DFT results

r2SCAN + SOC predicts that Rb2HgTiS4 (rubidium mercury titanium sulfide) (Fddd, no. 70) has a hole-band spin splitting of 0.00 meV, a valence-band linear Rashba/Dresselhaus spin-splitting coefficient of 0.00 eV Å, a spin splitting of the conduction band of 0.00 meV and a linear spin-splitting coefficient of the conduction band of 0.00 eV Å. r2SCAN+rVV10 shifted to the HSE06 gap predicts that C24H34N2O10 (P-1) has an energy at which direct absorption first reaches 1 per micrometre of 3.91 eV, a calculated absorption edge offset above Eg of 0.01 eV, an energy at which direct absorption first reaches 10 per micrometre of 3.91 eV, a direct contribution to the absorption coefficient at 589 nm of 0.00 per μm and an ideal solar cell efficiency for a 0.5 μm thick absorber with direct absorption only of 0.1 %.